First-principles data

When the (331) facet of Pt$_2$La$_2$O$_7$ [Fd$\bar{3}$m] is calculated with DFT-r2SCAN (remark: may be polar), the surface energy is 1.33 J/m². We ran DFT-r2SCAN on the (01$\bar{1}$1) facet of AlFe$_2$ [P$\bar{3}$m1] and found that its surface energy is 2.08 J/m². We ran DFT-r2SCAN on the (11$\bar{2}$0) facet of Al$_2$Sr$_3$O$_6$ [R3c] (remark: perhaps lowered by a distortion) and found that its surface energy is 1.58 J/m². We ran r2SCAN+rVV10 on the (001) facet of Sr$_3$Ge$_2$O$_7$ [P2$_1$/m] and found that its surface energy is 0.50 J/m². We ran DFT-r2SCAN on the (211) facet of Ga$_2$Co$_3$MnV$_2$ [Pn$\bar{3}$m] and found that its surface energy is 2.56 J/m². We ran r2SCAN+rVV10 on the (112) surface of Dy2NiSb4 (dysprosium nickel antimonide) [No. 115] (non-spin-polarized) and found that its surface energy is 1.13 J/m². We ran DFT-r2SCAN on the (31-2) surface of Ca2ZnGa3 [Cm] and found that its surface energy is 0.91 J/m². We ran DFT-r2SCAN on the (116) surface of Ag2MgGeTe4 [I-42m] (remark: perhaps lowered by a distortion) and found that its surface energy is 0.35 J/m².